DFT results

r2SCAN run on InGaZnO4 (R3m) with Te on 11.1% of the Ga sites (1.4×10²¹ cm⁻³), crystal with Ga and Zn in separate layers, periodic array of neutral dopants, at the undoped r2SCAN lattice, site symmetry m, no spin-orbit coupling (remark: not checked against measurements; another form is close in energy, and other methods may prefer it) finished: theoretical centre of gravity of the minority-spin impurity band in the band gap above the top of the valence band = 0.54 eV, theoretical lower edge of the minority-spin impurity band in the gap relative to the VBM = 0.23 eV, theoretical upper edge of the minority-spin impurity band in the gap, measured from the valence band maximum = 0.61 eV, minority-spin in-gap impurity band filling = 100 %, percentage tellurium character of the dopant-induced in-gap band in the minority spin channel = 23 %, fraction of the minority-spin in-gap impurity band localized on the nearest neighbors of Te = 54 %
TASK on r²SCAN geometries run on Si-doped AlP (F-43m, 7.6×10²⁰ cm⁻³, 3.12% of P sites substituted), periodically repeated neutral impurity with -43m point symmetry, at the pure host's r2SCAN lattice constants, SOC not included (remark: not checked against measurements; another form is close in energy, and other methods may prefer it; its carriers are neither clearly free nor bound; the valence band edge is ill-defined) finished: theoretical centre of gravity of the minority-spin impurity band in the band gap above the top of the valence band = 0.23 eV, theoretical lower edge of the minority-spin impurity band in the gap relative to the VBM = -0.04 eV, theoretical upper edge of the minority-spin impurity band in the gap, measured from the valence band maximum = 0.41 eV, minority-spin in-gap impurity band filling = 67 %, percentage silicon character of the dopant-induced in-gap band in the minority spin channel = 25 %, fraction of the minority-spin in-gap impurity band localized on the nearest neighbors of Si = 17 %